{"compound": "Ga2Ru3Ta", "space_group": "P4/mmm", "method": "GGA-PBEsol", "bulk modulus K [GPa]": 243}
{"compound": "BeCd2HgSe4", "space_group": "Pmm2", "method": "PET-OMAD-S+D3(BJ) (machine-learned potential)", "bulk modulus K [GPa]": 59}
{"compound": "CuGaHg2STe3", "space_group": "P1", "method": "PET-OMat-S (machine-learned potential)", "bulk modulus K [GPa]": 43}
{"compound": "CrNZr2", "space_group": "R-3m", "method": "HSE", "bulk modulus K [GPa]": 117}
{"compound": "Ti3Ru2Au", "space_group": "P4/mmm", "method": "PET-OMAD-S (machine-learned potential)", "bulk modulus K [GPa]": 178}
{"compound": "lithium gallium telluride (LiGaTe2)", "space_group": "P-4m2", "method": "GGA-PBEsol", "bulk modulus K [GPa]": 32}
{"compound": "NiSi4Zr", "space_group": "R-3m", "method": "GGA-PBEsol", "bulk modulus K [GPa]": 141}
{"compound": "Hg4SSe2Te", "space_group": "Amm2", "method": "GGA-PBEsol", "bulk modulus K [GPa]": 50}
{"compound": "Be2Bi3SbSi2", "space_group": "C2", "method": "PET-OMAD-S (machine-learned potential)", "bulk modulus K [GPa]": 51}
{"compound": "Sc2AgAl", "space_group": "P4/mmm", "method": "GGA-PBEsol", "bulk modulus K [GPa]": 86}
{"compound": "TiIn6", "space_group": "Fm-3m", "method": "GGA-PBEsol", "bulk modulus K [GPa]": 59}
{"compound": "Li2NNa", "space_group": "I-4m2", "method": "GGA-PBEsol", "bulk modulus K [GPa]": 33}
{"compound": "BCCs", "space_group": "P-6m2", "method": "GGA-PBEsol", "bulk modulus K [GPa]": 112}
{"compound": "rubidium iodide (RbI)", "space_group": "F-43m", "lab value": "RbI (Fm-3m): bulk modulus = 10.8 GPa (298 K, compressibility)", "method": "GGA-PBEsol", "bulk modulus K [GPa]": 7}
{"compound": "Al2CdLaZn", "space_group": "I-4m2", "method": "GGA-PBEsol", "bulk modulus K [GPa]": 74}
{"compound": "Ga2Mn4TaV", "space_group": "I4/mmm", "method": "PET-OMat-S (machine-learned potential)", "bulk modulus K [GPa]": 146}